{"formula": "trigonal LaLuO₃", "sg": "P3m1, no. 156", "xc": "AM05", "remark": "doubtful: it includes the strain energy of another functional's geometry", "ΔHf [eV/atom]": -3.47}
{"formula": "monoclinic BaCuSbSe₃", "sg": "P2₁/m, no. 11", "case": "(010)-oriented surface, 6.2 Å thick layer", "xc": "DFT (r2SCAN)", "CBM depth below vacuum [eV]": 3.39}
{"formula": "trigonal Sn₂Ge₁₃Si", "sg": "P3m1, no. 156", "case": "neutral tin-on-germanium antisite defect (site 9 of 13), 48-atom host supercell, chemical potentials taken from the elemental phases", "xc": "vdW-DF-cx", "remark": "doubtful: it includes the strain energy of another functional's geometry", "defect formation energy [eV]": 0.30}
{"formula": "tetragonal HfPd₂Ag", "sg": "P4/mmm, no. 123", "case": "neutral silver monovacancy, 32-atom host supercell, chemical potentials taken from the elemental phases", "xc": "DFT (r2SCAN)", "defect formation energy [eV]": 1.02}